Bis(ethylcyclopentadienyl)ruthenium adsorbed on a full inhibitor layer of aniline (bound by aniline → C6H6N* + H*; 1.4 per nm²) on dried amorphous SiO<sub>2</sub> with 1.4 × 10¹⁴ free OH/cm² and strained, exposed surface Si (A = 1.45 nm², P = 10 Pa) was studied in transition-state theory on rev-vdW-DF2//r²SCAN+rVV10 (remark: not checked against measurements; one patch of a glass that a learned potential made; the slab has a lower form; with estimated vibrations), where its common logarithm of the fraction of sites occupied by the intact molecule at equilibrium at 250 °C, disregarding reactions equals -7.0.
H2O adsorbed on a full inhibitor layer of butylphosphonic acid (bound by BuPO3H2 → PC4H10O3* + ½ H2; 5.6 per nm²) on clean TiN(100) surface (A = 1.78 nm², P = 10 Pa) was studied in transition-state theory on r²SCAN+rVV10 (remark: this method missed its lab check on layers' densities and losses; its electronic state is in doubt), where its common logarithm of the fraction of sites occupied by the intact molecule at equilibrium at 250 °C, disregarding reactions equals -8.1.
HfCl4 adsorbed on a full inhibitor layer of aniline (bound by aniline → C6H6N* + H*; 1.7 per nm²), less one molecule per cell, on bare noncrystalline HfO<sub>2</sub> (A = 1.19 nm², P = 10 Pa) was studied in transition-state theory on HSE06-D3(BJ)//r²SCAN+rVV10 (remark: not checked against measurements; one patch of a glass that a learned potential made; the reference layer relaxed to a lower form; with estimated vibrations), where its common logarithm of the fraction of sites occupied by the intact molecule at equilibrium at 250 °C, disregarding reactions equals 0.0.
Within transition-state theory on r²SCAN+rVV10, H2 adsorbed on a full inhibitor layer of butyl(dimethylamino)dimethylsilane (bound by SiMe2(nBu)(NMe2) → SiC8H20N* + ½ H2; 2.0 per nm²) on bare W(110) (1.48 nm² cell, gas at 10 Pa) (remark: this method missed its lab check on layers' densities and losses) is found to have a common logarithm of the fraction of sites occupied by the intact molecule at equilibrium at 250 °C, disregarding reactions of -6.2.
Tricarbonyl(1,3-cyclohexadiene)ruthenium adsorbed on a full inhibitor layer of butanethiol (bound by BuSH → C4H9S* + ½ H2; 6.1 per nm²), less one molecule per cell, on bare copper(111) (A = 1.48 nm², P = 10 Pa) was studied in transition-state theory on optB88-vdW//r²SCAN+rVV10 (remark: not checked against measurements; with estimated vibrations), where its common logarithm of the fraction of sites occupied by the intact molecule at equilibrium at 250 °C, disregarding reactions equals -7.3.
Within transition-state theory on r²SCAN+rVV10, (1,3-cyclohexadiene)(methylcyclopentadienyl)iridium adsorbed on bare ruthenium(0001) (A = 1.01 nm², P = 10 Pa) (remark: crowded by its periodic images; the adsorbed molecule has a nearly broken bond) is found to have a common logarithm of the fraction of sites occupied by the intact molecule at equilibrium at 250 °C, disregarding reactions of 0.0.
H2 adsorbed on amorphous WO3 with 4.1 OH per nm² (a model of tungsten's native oxide), carrying the product of O-H* + Ru(EtCp)(dmpd) → O-Ru(EtCp)* + Hdmpd (A = 1.46 nm², P = 10 Pa) was studied in transition-state theory on r²SCAN+rVV10 (remark: not checked against measurements; one patch of a glass that a learned potential made; the precursor's own reaction is doubtful), where its common logarithm of the fraction of sites occupied by the intact molecule at equilibrium at 250 °C, disregarding reactions equals -6.6.
Within transition-state theory on HSE06-D3(BJ)//r²SCAN+rVV10, bis(ethylcyclopentadienyl)ruthenium adsorbed on a full inhibitor layer of pinacolborane (bound by HBpin + H* → BC6H12O2* + H2; 1.7 per nm²), less one molecule per cell, on non-crystalline Si<sub>3</sub>N<sub>4</sub> with 4.3 surface NH<sub>2</sub> and 4.3 surface NH per square nanometer (A = 1.16 nm², P = 10 Pa) (remark: not checked against measurements; one patch of a glass that a learned potential made; the slab has a lower form; with estimated vibrations) is found to have a common logarithm of the fraction of sites occupied by the intact molecule at equilibrium at 250 °C, disregarding reactions of -3.2.